We ran r2SCAN+rVV10 on a surface Al atom (bonded to 4 O, and to C of the adsorbate; 1.6 Å below the adsorbate-free surface's top heavy atom) beside adsorbed MgCp2 (with a ligand detached from its metal) on Al2O3 (amorphous, 7.2 surface OH per nm²) (adsorption density 0.90 nm⁻²) (remark: one small patch, and a learned potential made the glass; the surface is metastable, as it has a lower form; partly dissociated, with a bond stretched by over 18%; a bond of the surface opens) and found that its shortest bond length Al-O is 1.87 Å, its longest bond length Al-O is 1.96 Å and its bond length Al-C (to the adsorbate) is 2.08 Å.